First-principles data

LaZnPO in P4/nmm, (100) surface, 8.0 Å film | DFT (r2SCAN) | surface energy σ 0.97 J/m2
tetragonal LaRuNiAs<sub>2</sub> (100) in P4/nmm, 6.4 Å thick film | PET-OMat-S (machine-learned potential) | surface energy σ 1.15 J/m2
trigonal SrAgCu<sub>2</sub>Sb<sub>2</sub> (10-10) in P-3m1, 11.4 Å thick film | WC (remark: doubtful: it includes the strain energy of another functional's geometry) | surface energy σ 1.03 J/m2
hexagonal gadolinium diboride (11-20) in P6/mmm, 6.5 Å thick film | PET-OMat-S (machine-learned potential) | surface energy σ 1.38 J/m2
rhombohedral PtNi<sub>6</sub> (11-20) in R-3m, 3.8 Å thick film | EAM (force field) | surface energy σ 2.23 J/m2
hexagonal Mg<sub>3</sub>Y<sub>3</sub>IrPt<sub>2</sub> (10-10) in P-62m, 12.6 Å thick film | DFT-PBEsol | surface energy σ 1.28 J/m2
tetragonal Hf<sub>3</sub>Zn<sub>2</sub> (110) in P4/mmm, 6.8 Å thick film | WC (remark: doubtful: it includes the strain energy of another functional's geometry) | surface energy σ 2.13 J/m2
AuAgSn2 in P21/m, (001) surface, 21.1 Å film | vdW-DF (remark: doubtful: it includes the strain energy of another functional's geometry) | surface energy σ 0.48 J/m2